compound	case	functional	remark	result
S at the symmetric [1-210] tilt grain boundary with (10-12) boundary plane in hcp Ru	energetically preferred site, 0.69 nm² of boundary area per solute atom	DFT-r2SCAN	-	solute-to-nearest-Ru distance for the S solute 2.40 Å; Bader charge of the sulfur solute -0.61 e; Voronoi volume of the S solute 12.6 Å3
S substituting for Si at the coincidence interface of tetragonal MoSi2(110) with Ru(0001)	most favourable solute site, one atom per 1.24 nm² of interface, 7:19 surface-cell matching, twisted by 4.2°, Ru lattice strained 1.6% and 1.3%	DFT-r2SCAN	an idealized interface, with no sites tried inside the Ru	solute-to-nearest-Ru distance for the S solute 2.37 Å; solute-to-nearest-Mo distance for the S solute 2.49 Å; solute-to-nearest-Si distance for the S solute 2.63 Å; Bader charge of the sulfur solute -0.89 e; Voronoi volume of the S solute 13.6 Å3